Compound & Symmetry & Case & Method & Result \\
\hline
tetragonal TiSn$_2$O$_6$ & P-42$_1$m & (110) surface & r2SCAN & valence band maximum below the vacuum level 7.80 eV \\
triclinic Ni$_{13}$Pt$_2$ & P-1 & - & r2SCAN & mass density 10.90 g/cm^3; decomposition energy (negative if stable) 91 meV atom⁻¹; cohesive energy E$_c$ 4.75 eV atom⁻¹; density of states at the Fermi level 0.94 per eV per atom \\